First-principles data

Crystal	Symmetry	System	Functional	Work function φ [eV]
Y2NBi	P4/nmm	(100) surface, 11.3 Å film	DFT (r2SCAN)	3.26
(11-20) RuNi surface	P3m1, trigonal	6.6 Å thick film	hybrid DFT (HSE06)	4.44